1. GeSiO₄ (P2₁), Ge_Si[0], 24-atom supercell, referenced to the pure elements: SevenNet-0 (machine-learned potential) ΔE_f 3.59 eV
2. Al₅GaN₆ (P31m), V_N[0] (site 3 of 3), 36-atom supercell, referenced to the pure elements: SevenNet-0 (machine-learned potential) ΔE_f 5.29 eV
3. TiZr₂HfO₈ (I-4), Hfᵢ[0], 24-atom supercell, referenced to the pure elements: MACE-MPA-0 (machine-learned potential) ΔE_f 1.73 eV
4. SnSi₅N₈ (R-3m), Oᵢ[0], 28-atom supercell, referenced to the pure elements: DFT-r2SCAN (remark: doubtful) ΔE_f 0.44 eV
5. LaRbS₂ (R-3m), V_Rb[0], 28-atom supercell, referenced to the pure elements: DFT-r2SCAN (remark: doubtful: it includes the strain energy of another functional's geometry) ΔE_f 4.07 eV
6. Sn₃SiGe₄ (P3m1), V_Ge[0] (site 2 of 4), 32-atom supercell, referenced to the pure elements: DFT-PBE ΔE_f 1.40 eV
7. Sn3Ge2 (Cm), neutral Ge vacancy (site 2 of 4), 30-atom cell, Ge-rich: MACE-MPA-0 (machine-learned potential) ΔE_f 0.82 eV
8. β-GaS (P6₃/mmc), Gaᵢ[0], supercell of 32 atoms, under gallium-rich conditions: DFT (LDA) (remark: doubtful: it includes the strain energy of another functional's geometry) ΔE_f 1.38 eV
9. MoTaS₃Te (P3m1), V_Ta[0], 24-atom supercell, referenced to the pure elements: MACE-MPA-0 (machine-learned potential) (remark: doubtful: it includes the strain energy of another functional's geometry) ΔE_f 5.22 eV
10. Hg2SeS (P-4m2), neutral Se vacancy, 32-atom cell, from the pure elements: PET-MAD-S 1.6+D3(BJ) (machine-learned potential) ΔE_f 1.95 eV
11. Cd4Te3Se (P-43m), neutral Cd interstitial, 32-atom cell, from the pure elements: vdW-DF-C09 (remark: doubtful: it includes the strain energy of another functional's geometry) ΔE_f 1.94 eV
12. PbSiGe₂ (Pmn2₁), Pb_Si[0], 32-atom supercell, referenced to the pure elements: SevenNet-l3i5 (machine-learned potential) ΔE_f 0.56 eV
13. hcp Ir, Irᵢ[0], 36-atom supercell, referenced to the pure elements: SevenNet-l3i5 (machine-learned potential) ΔE_f 7.14 eV
14. ZrHf₇CN₇ (P1), V_N[0] (site 6 of 7), 32-atom supercell, referenced to the pure elements: DFT (LDA) (remark: doubtful: it includes the strain energy of another functional's geometry) ΔE_f 3.99 eV
15. ScMgB₄ (Pmmm), V_B[0] (site 2 of 2), 24-atom supercell, referenced to the pure elements: DFT-PBE (remark: doubtful: it includes the strain energy of another functional's geometry) ΔE_f 2.60 eV
16. Hf₃SnO₈ (P3m1), Sn_Hf[0] (site 3 of 3), 36-atom supercell, referenced to the pure elements: DFT-PBE (remark: doubtful: it includes the strain energy of another functional's geometry) ΔE_f 7.14 eV